Compound & Case & Method & Remark & Result \\
\hline
V_O near the a-HfO$_{2}$/a-Al$_{2}$O$_{3}$ interface & 5.0 Å into the amorphous Al2O3 from interface 1, total charge +1, reaction: H in the O vacancy → the vacancy + H on a nearby anion & r2SCAN & one path at one site in one model; not checked against measurements & E$_{a}$,fwd 2.92 eV \\
one Ta atom on free-standing monolayer 1H-WSe2 with one W vacancy & where it lands from above & r2SCAN+rVV10 & the spin state depends on the k-mesh & Hirshfeld spin moment of Ta 0.06 μB; N↑ − N↓ 1 μB \\
isolated neutral La–W diatomic system & lowest electronic state found, relative to the separated-atom limit & scalar-relativistic LDA & not checked against measurements & interatomic potential at 0.9 Å 484.6 eV; interatomic potential at 1 Å 300.1 eV \\
individual iridium atom on otherwise adsorbate-free silicon (100) with rows of buckled dimers forming a p(2×2) structure & with any surface reaction taken into account & PBEsol & the same calculation in r2SCAN+rVV10 missed its lab check; an atom lies within the surface; it reacts with the surface, and a lower structure may well be missing & binding energy relative to the free atom (positive = bound) 7.50 eV \\
reaction Ir(EtCp)* + O* → Ir(cyclo[C(CHCH3)CHCHCHCH])* + OH* on Ir(111) & - & harmonic transition-state theory on r2SCAN+rVV10//rev-vdW-DF2 & the same calculation in rev-vdW-DF2 missed its lab check on barriers & log10 k$_{fwd}$ (s⁻¹ per site, unit coverages) at 200 °C 0.6; log10 k$_{fwd}$ (s⁻¹ per site, unit coverages) at 300 °C 2.8; log10 k$_{fwd}$ (s⁻¹ per site, unit coverages) at 400 °C 4.3; log10 of the reverse rate coefficient in s⁻¹ per surface site at 300 °C, for unit coverages of the reacting species 6.3 \\
gas-phase dissociative electron attachment e⁻ + CoCp(OH2) → CoCp⁻ + H2O & - & PBE0-D3(BJ)//ωB97X-D3(BJ) & not checked against measurements; a structure keeps a stray imaginary mode & reaction threshold energy from thermochemistry at 0 K 0.01 eV \\
O vacancy with added F near the interface of La-doped HfO2/SiO2 on Si(001) & 0.2 Å into the amorphous HfO2 from interface 2, the first interface of SiO2 with HfO2 & r2SCAN & one site in one model; not checked against measurements & detachment energy of fluorine as a free atom, with the charge state staying at +1 6.56 eV \\
gaseous Rh(MeCp)(cod) & name: (1,5-cyclooctadiene)(methylcyclopentadienyl)rhodium & PBE0-D3(BJ)//ωB97X-D3(BJ) & not checked against measurements & vertical ionisation energy (VIE) 6.82 eV; adiabatic IP 6.38 eV \\
CH$_{3}$CH(CH$_{3}$)CH$_{3}$* formation via Ru(CH$_{3}$CH(CH$_{2}$)CH$_{3}$)Cl(CO)$_{3}$* + H* → RuCl(CO)$_{3}$* + CH$_{3}$CH(CH$_{3}$)CH$_{3}$* on the RuAl(100) surface terminated by aluminum & - & rev-vdW-DF2 & - & Ru-C bond length in the transition state (breaking bond) 2.57 Å; C-H bond length in the transition state (forming bond) 1.79 Å; abs(ν$_{imag}$) at the TS, rigid slab 847 cm-1; net Bader charge of the adsorbate at the transition state -2.46 e; zero-point energy contribution to the forward activation barrier -0.05 eV \\
bare Ru(0001) & reaction RuCpEt(CO)2 → Ru(C5H5)Et(CO)* + CO* (RuCpEt(CO)2 = dicarbonyl(cyclopentadienyl)(ethyl)ruthenium) at a full inhibitor layer of aniline (bound by aniline → C6H6N* + ½ H2; 1.9 per nm²), less one molecule per cell,, 1.57 nm² cell, gas at 10 Pa & transition-state theory on optB88-vdW//r2SCAN+rVV10 & not checked against measurements; with estimated vibrations & decadic logarithm of the rate coefficient in s⁻¹ for reaction out of the adsorbed state at 250 °C 11.3 \\
gaseous SbI2⁻ & triplet, anion of: antimony diiodide & PBE0-D3(BJ)//ωB97X-D3(BJ) & a ground state's spin is unsure & singlet energy relative to the triplet (without ZPE) 0.08 eV \\
monoclinic (P21/c) Hf0.5Zr0.5O2 & clamped to the polar phase's (101) plane at +2% biaxial strain, in its own lowest orientation, one quasi-random Hf16Zr16O64 cell & r2SCAN+rVV10 & - & ECN(Hf) 6.7; mean bond length at Hf sites 2.111 Å; ECN(Zr) 6.7; mean bond length at Zr sites 2.123 Å; ECN(O) 3.4; mean bond length at O sites 2.113 Å \\
methylated amorphous SiO2 (a model of SiOCH), with 2.8 Si-CH3 and 1.4 OH per nm² & reaction Ru(chd)(CO)3 → Ru(chd)(CO)2* + CO (Ru(chd)(CO)3 = tricarbonyl(1,3-cyclohexadiene)ruthenium) at a full inhibitor layer of acetic acid (bound by AcOH + OH* → C2H3O2* + H2O; 0.7 per nm²), 1.45 nm² cell & HSE06-D3(BJ)//r2SCAN+rVV10 & not checked against measurements; an unconfirmed saddle; one patch of a glass that a learned potential made; the slab may have a lower form & energy of the transition state with respect to the separated reactants 0.93 eV; barrier height measured from the adsorbed state 1.59 eV; ΔE‡ shift of the TS level by the inhibitor (inhibited − uninhibited, best site on each) 0.01 eV \\
intermediate of the gas-phase ligand exchange Cu(dmap)2 + BH3 → CuH(dmap) + BH2OCH(CH2N(CH3)2)(CH3) & doublet, with both the old and the new bonds; dmap: 1-dimethylamino-2-propoxide & ωB97M-V//ωB97X-D3(BJ) & not checked against measurements & ΔH_298 with respect to the isolated reactants -142.0 kJ/mol \\
NbCl5 + (CH3)2NNH2 → Nb(CH3N(CH3)NH)Cl4 + HCl (protonolysis, gas phase) & - & PBE0-D3(BJ)//ωB97X-D3(BJ) & the same calculation in ωB97M-V missed its lab check on activation energies & ΔH‡ (298 K, singlet path, vs. separated reactants) -23.8 kJ/mol \\
gas-phase reaction ZnH(OMe) → Zn + MeOH & - & transition-state theory on PBE0-D3(BJ) & not checked against measurements & log10(k∞/s⁻¹) at 200 °C -13.8; log10(k∞/s⁻¹) at 300 °C -8.9; log10(k∞/s⁻¹) at 400 °C -5.5 \\
clean (110) surface of molybdenum & surface Mo atom (bonded to 10 Mo, and to S of the adsorbate; level with the adsorbate-free surface's top heavy atom; one of 2 alike) beside intact adsorbed PhSH, adsorption density 0.89 nm⁻² & PBEsol ΔSCF on r2SCAN+rVV10 geometries & its lab check passed, but had no case like this; at best metastable, as a reacted form is lower & Mo 3d5/2 core-level binding energy relative to E$_{F}$ (calibrated against one experimental peak) 227.67 eV; Mo 3d5/2 core-level shift with respect to the substrate line -0.23 eV \\
SiHCl$_{3}$ on pristine cubic (bixbyite) Y$_{2}$O$_{3}$(111) & molecularly adsorbed at 0.52 per nm² & r2SCAN+rVV10 & at best metastable, as a reacted form is lower in r2SCAN+rVV10 & q$_{ads}$ (Bader, net) -0.03 e; shift in the local vacuum level above the surface upon adsorption 0.68 eV \\
wurtzite-type AlN with Sc substituting 41.7% of the cations in c-axis-oriented columns & fully relaxed Al$_{28}$Sc$_{20}$N$_{48}$ supercell & r2SCAN & - & lattice parameter a 3.310 Å; c 4.984 Å \\
gas-phase reaction Si(nPr)(OMe)3 + H2O → Si(OH)(OMe)3 + C3H8 & - & PBE0-D3(BJ) & - & ΔH$_{rxn}$ at 298 K -105.3 kJ/mol; ΔrS(298 K, 1 bar) 15 J/(mol K) \\
Hf$_{0.5}$Zr$_{0.5}$O$_{2}$ (polar orthorhombic Pca2₁) doped with Y on 6.25% of the cation sublattice and charge-balanced by vacancies on 1.56% of O sites & (001) film under -2% biaxial strain, one quasirandom Hf$_{15}$Zr$_{15}$Y$_{2}$O$_{63}$ supercell, lowest of the unconstrained polarization-reversal paths found, 32 f.u. reversed & PBEsol & not checked against measurements; the path passes a structure below both polar states & ferroelectric switching barrier 27.6 meV per formula unit \\
bixbyite indium(III) oxide & fluorine–magnesium complex (F$_{\mathrm{O}}$–Mg$_{\mathrm{In}}$), charge +1, spin 1/2, on the In site with 6 O at a mean 2.18 Å, about C1 symmetry, nucleus: F with 1 Mg at 2.14 Å and 3 In at 2.23 to 2.42 Å, part of the defect, 3.02 Å from the atom with the most spin & r2SCAN on HSE06 geometries & - & local spin population from Voronoi analysis 0.000 electrons \\
gas-phase reaction CH3CHCCCH2 → CH2CCCH + CH3 & - & CCSD(T)//PBE0-D3(BJ) & not checked against measurements & Δ$_{r}$H(298 K) 348.2 kJ/mol \\
Σ5 (001) twist grain boundary in rock-salt HfN & - & PBEsol & not checked against measurements & grain boundary energy per unit area 2.248 J/m² \\
the reaction CH2NH* → CHNH* + H* on Al-terminated θ-CuAl2(001) & - & r2SCAN+rVV10//rev-vdW-DF2 & not checked against measurements & reaction energy with each species adsorbed separately 1.10 eV \\
hydroxylated monoclinic ZrO2(-111), with 4.5 bridging OH per nm² & reaction HfI4 → HfI3* + I*, 1.33 nm² cell & rev-vdW-DF2//r2SCAN+rVV10 & r2SCAN+rVV10 missed its lab check on barriers; includes a rearrangement of the surface & barrier height measured from the adsorbed state 0.42 eV \\
a-SiO$_{2}$ on monolayer MoS$_{2}$ & S atom (bonded to 1 O at 1.57 Å and 3 Mo at 2.36 to 2.38 Å; 1.6 Å from the defect's centre; 1.2 Å into the monolayer MoS2 from the interface) at an O dangling bond (backed by one Si) (charge +1; 0.3 Å into the amorphous SiO2 from the interface) in a stack & PBEsol ΔSCF on HSE06+D3(BJ) geometries & atoms' shifts narrowly missed their lab check; one small model of the interface; atoms move off their sites & core-level S 2p binding-energy shift (relative to the mean line inside the monolayer MoS2 without the defect) 3.14 eV; initial-state part of the S 2p shift (relative to the mean line inside the monolayer MoS2 without the defect) 2.99 eV; final-state (screening) part of the S 2p shift (relative to the mean line inside the monolayer MoS2 without the defect) 0.15 eV \\
gas-phase reaction Nb(N(CH3)2)5 → Nb(CH3NCH2)(N(CH3)2)3 + HN(CH3)2 & - & ωB97M(2)//PBE0-D3(BJ) & the same calculation in ωB97M-V missed its lab check on main-group barriers & activation enthalpy ΔH‡ at 298 K, one step 130.8 kJ/mol \\
amorphous In-Ga-Zn-O (In:Ga:Zn = 1:1:4) & Zn atom (bonded to 5 O; 3.52 Å from the defect) at interstitial H (charge -1; as H on metal; nearest metals Ga at 1.5 Å, Ga at 2.3 Å, Zn at 2.5 Å, Zn at 3.0 Å and Ga at 3.1 Å) & LAK on r2SCAN geometries & such values missed their lab check; a learned potential made the glass; usually not the lowest form at this charge & C_Q (e²qQ/h) of ⁶⁷Zn 27.1 MHz \\
baddeleyite-type hafnia & arsenic atom occupying an oxygen lattice site (As$_{\mathrm{O}}$), oxygen site having 3 hafnium neighbours, mean distance 2.08 Å, excess of spin-up over spin-down worth 0 μB at charge +5 and 1 μB at charge +4, charge +4 relaxed to a metastable form & HSE06 & it has rearranged away from the named sites; one charge is never the lowest (negative U); the host also self-traps holes; such energies were too low in their lab check & E$_{em}$ for hole capture at q = +4 (vertical, if radiative) 0.49 eV; vertical photoionization energy for hole emission from charge state +5 3.89 eV \\
gaseous FeCpMe(CO) & name: carbonyl(cyclopentadienyl)(methyl)iron & ωB97M-V without VV10//ωB97X-D3(BJ) & not checked against measurements & average static electronic dipole polarizability 16.6 Å3 \\
low-density non-crystalline InGaZnO$_{4}$ (mass density 4.75 g/cm³) & Zn atom (bonded to 3 O and 1 H; to 4 O without the defect; 2.24 Å from the defect) at an O vacancy holding one H (charge -1; as H on metal; the missing O was bonded to 1 Ga and 2 Zn; nearest metals Ga at 1.8 Å, Zn at 2.3 Å, Zn at 2.7 Å, In at 3.1 Å and Ga at 3.8 Å) & LAK on r2SCAN geometries & such values missed their lab check; a learned potential made the glass; metals trap two of the electrons, and in HSE06 such forms are almost never as stable as charge +1 & C_Q (e²qQ/h) of ⁶⁷Zn 48.1 MHz \\